{"compound": "BP (F-43m) with Sn on 6.25% of the B sites (2.7×10²¹ cm⁻³)", "system": "periodic array of neutral dopants, at the undoped r2SCAN lattice, site symmetry -43m", "method": "r²SCAN", "remark": "not checked against measurements", "mean radius R_1 of the first coordination shell of Sn [Å]": 2.330, "displacement of the Sn atom from its ideal lattice site [Å]": 0.00, "mean radius R_1 of the replaced atom's first coordination shell in the dopant-free host [Å]": 1.964}